## NaBiPb2O6 (P4mm), on the lattice of NaBiZr2O6
mBJ results
remark: doubtful
hole mass (harmonic mean over directions): 1.436 m_e

## ZrSSe, two-dimensional crystal, -1.6% biaxial strain in its plane
WC+SOC results
remark: doubtful: the gap is so narrow that the bands may be inverted
mean electron effective mass: 0.34 m_e